Compound  System  Theory  Remark  Hill bulk modulus [GPa]  Hill shear modulus [GPa]
ZrO<sub>2</sub>:(Ca,W) in the polar Pca2₁ phase, on 3.12% and 3.12% of cation sites respectively  0 GPa, Zr<sub>30</sub>CaWO<sub>64</sub> quasirandom supercell, single configuration  r²SCAN  not checked against measurements  185  100
Pca2₁ Hf<sub>0.5</sub>Zr<sub>0.5</sub>O<sub>2</sub> with 12.5% Gd on cation sites and 6.25% F on anion sites  0 GPa, Hf<sub>14</sub>Zr<sub>14</sub>Gd<sub>4</sub>O<sub>60</sub>F<sub>4</sub> quasirandom supercell, single configuration  HSE06  not checked against measurements  202  101
tetragonal (P42/nmc) HfO2 with Li on 6.25% of the cation sites and compensating vacancies on 4.69% of the O sites  stress-free, one quasi-random Hf30Li2O61 cell  r2SCAN+rVV10  not checked against measurements; the tetragonal cell is distorted, and is tetragonal only on average  189  64
Na-substituted m-phase Hf<sub>0.5</sub>Zr<sub>0.5</sub>O<sub>2</sub> (P21/c) with a Na cation fraction of 6.25% and a compensating O-vacancy fraction of 4.69%  0 GPa, Hf<sub>15</sub>Zr<sub>15</sub>Na<sub>2</sub>O<sub>61</sub> quasirandom supercell, single configuration  r2SCAN+rVV10  not checked against measurements  192  87
Hf<sub>0.5</sub>Zr<sub>0.5</sub>O<sub>2</sub>:(Sr,Ta) in the polar Pca2₁ phase, on 6.25% and 12.5% of cation sites respectively  0 GPa, Hf<sub>13</sub>Zr<sub>13</sub>Ta<sub>4</sub>Sr<sub>2</sub>O<sub>64</sub> quasirandom supercell, single configuration  PBEsol  not checked against measurements  199  94